{"compound": "ZrB₂", "space_group": "P6/mmm, hexagonal", "system": "lithium diffusion by exchange with a vacancy, replacing zirconium, with a zirconium-site vacancy as its partner", "method": "PBEsol on r2SCAN geometries", "remark": "not checked against measurements; a lower, disordered structure isn't counted; activation energies built on it missed their lab check", "migration barrier within the (001) plane [eV]": 4.57, "upper bound on the 3D migration barrier [eV]": 8.25, "peak energy of the highest impurity–vacancy exchange step, measured from the most strongly bound impurity–vacancy pair [eV]": 1.30}